Computed values

ωB97M-V//ωB97X-D3(BJ) gives an intermediate of the gas-phase ligand exchange IrCl3 + AlI3 → IrCl2I + AlClI2 (triplet, with both the old and the new bonds) (remark: not checked against measurements; strong spin-orbit coupling is left out) an enthalpy at 298 K relative to the separated reactants of -188.8 kJ/mol.

DFT (r2SCAN) gives the Si vacancy-2H complex in the near-interface region of SiO$_{2}$ on strained Si$_{0.75}$Ge$_{0.25}$(001) matched to Si (0.9 Å into the Si0.75Ge0.25 from interface 1) (remark: one site in one model; the defect moves or rebonds away from this site; includes a wider rearrangement of the stack; not checked against measurements) a binding energy (positive if bound) relative to 2 free H atoms (charge 0 before and after) of 5.63 eV, a binding energy (positive if bound) relative to 2 free H atoms (Fermi level at the VBM of Si0.75Ge0.25) of 5.63 eV, a binding energy (positive if bound) relative to 2 free H atoms (Fermi level at mid-gap of Si0.75Ge0.25) of 5.63 eV and a binding energy (positive if bound) relative to 2 free H atoms (Fermi level at the CBM of Si0.75Ge0.25) of 5.51 eV.

binary-encounter-Bethe (BEB) theory on G0W0 levels//ωB97X-D3(BJ) predicts that gaseous Rh(CO)(PF3) (name: carbonyl(trifluorophosphine)rhodium) (remark: not checked against measurements) has an electron-impact ionization rate coefficient (Maxwellian electrons, kT = 2 eV) of 6.7e-16 m³/s, an electron-impact ionization rate coefficient (Maxwellian electrons, kT = 3 eV) of 4.1e-15 m³/s, an electron-impact ionization rate coefficient (Maxwellian electrons, kT = 5 eV) of 2.2e-14 m³/s and an electron-impact ionization rate coefficient (Maxwellian electrons, kT = 10 eV) of 1e-13 m³/s.

DFT (PBEsol) predicts that (Zn, Si)-codoped w-Al$_{0.67}$Sc$_{0.33}$N with Zn on 4.17% and Si on 4.17% of cation sites (stress-free, one quasi-random Al28Sc16Si2Zn2N48 cell, lowest unconstrained path found for polarization reversal in 48 formula units) (remark: not checked against measurements) has a switching barrier of 64.4 meV per formula unit.